## Au2ZrP2 in #164
HSE06 results
density of states within about 0.2 eV of the Fermi level: 0.069 states/eV per atom